Calculated properties

We ran r2SCAN meta-GGA on CuHg2GaSe3S in Cc and found that its density is 6.803 g/cc, its average nearest-neighbor distance is 2.417 angstrom, its cell parameter a is 11.44 angstrom, its unit-cell parameter b is 8.348 angstrom, its lattice parameter c is 8.217 angstrom and its cell angle beta (conventional cell) is 90.32 degrees.